crystal & case & functional & remark & H···F/N H-bond length [Å] \\
\hline
(0001) surface of β-Si$_3$N$_4$ bearing 6.0 NH$_2$ and 6.0 NH per square nanometer & band of the antisymmetric N-H stretch of hydrogen-bonded NH2 bonded to Si (one mode per cell) at the reacting site after the step N-H* + MoF6 → N-MoF5* + HF, A$_{cell}$ = 1.5 nm² & r2SCAN+rVV10 & other bonds also changed, which the equation doesn't show; the product may have lower forms & 2.35 \\